DFT results

Nb2BGe [P63/mmc]; WC (remark: doubtful); density of states within about 0.4 eV of the Fermi level: 0.471 states/eV per atom
Ni3AgCu4 [Pmm2], neutral V(Ni) center (next to 6 Cu and 6 Ni), supercell size: 32 atoms; DFT (PBEsol); density of states within about 0.4 eV of the Fermi level: 1.006 states/eV per atom; spin polarisation near the Fermi level: -9.08 %; net spin moment of the cell: 1.067 μB; largest spin moment on one atom: 0.163 μB